Computed values

ZnIn₂MnO₆ (R3) by r2SCAN+rVV10 => largest on-site spin moment 2.665 μ_B
Sc₂MnTiO₆ (R3) by GGA-PBEsol => largest on-site spin moment 4.019 μ_B